Q: What does r2SCAN meta-GGA give for GaNbO₃ (gallium niobium oxide) in P1̄?
A: The cell volume per atom is 11 Å3/atom.

Task: estimate the r2SCAN meta-GGA result for the (110) surface of CuMnN in P4/mmm.
Answer: E_surf 1.0 J m-2

Q: What does r2SCAN+U give for Na₃HfWO₅ (sodium hafnium tungsten oxide) in C2/m?
A: The net spin moment is 0.0 μB/atom.

Q: What does r2SCAN meta-GGA give for Na₄Cu₂NiF₁₀ (sodium copper nickel fluoride) in P2₁?
A: The cell volume per atom is 12 Å3/atom.

Q: What does r2SCAN meta-GGA give for the (210) surface of Co₃Si (cobalt silicide) in I4̄?
A: The work function Φ is 4.8 eV.

Task: estimate the r2SCAN+U result for Li8 Mn3 O15 Si4 in P2₁.
Answer: enthalpy of formation -2.7 eV/atom

Q: What does r2SCAN+U give for V₂MoO₅ (vanadium molybdenum oxide) in C2/c?
A: The calculated density is 5.43 g/cc, the formation energy ΔE_cp relative to the most competing phases is 21 meV per atom and the N(E_F) is 0.13 per eV per atom.

Q: What does r2SCAN meta-GGA give for Cu3BO6 in Pnma?
A: The enthalpy of formation is -1.0 eV/atom.